Simulation summary

At the DFT (r2SCAN) level, In₅Sr (100) [Cmmm, no. 65] (7.0 Å thick film) shows a mean distance to the nearest neighbour of 3.195 Å, a distance between the film's outermost nuclei of 5.566 Å and a shortest distance between two atoms of 3.079 Å.
According to DFT-PBEsol, PuZn2 [Fd-3m] has a density of states within about 0.4 eV of the Fermi level of 1.803 states/eV per atom, a spin polarisation near the Fermi level of 67.92 % and a largest spin moment on one atom of 5.011 μB.
At the DFT-PBEsol level, Ga₂PdHf [Pnma, no. 62] shows a formation energy of -0.7 eV per atom.
According to hybrid DFT (HSE06), a Si-for-C substitution (Si_C) in CoLa₂MgC [P4/mmm, no. 123] (site fraction 1/6) has a substitution energy of -0.2 eV.
At the HISS level, Ge₆SiC (010) [Cm, no. 8] (7.5 Å thick film) shows an ionization energy of 5.1 eV.
According to MACE-MPA-0 (machine-learned potential), the neutral Al vacancy (V_Al) (next to 5 Ni and 3 Ru) in Al₃Ni₂Ru [P3̄m1, no. 164] (36-atom cell, chemical potentials of the pure elements) has a formation energy of 2.7 eV.
At the DFT (r2SCAN) level, a (010) film of HfIn2 (about 14 Å thick, with Sn for the outermost In) shows a computed band gap of 0.0 eV.
At the DFT (r2SCAN) level, SrNa₂O₂ (112̄0) [P3̄m1, no. 164] (9.4 Å thick film) shows a surface energy of 1.0 J/m².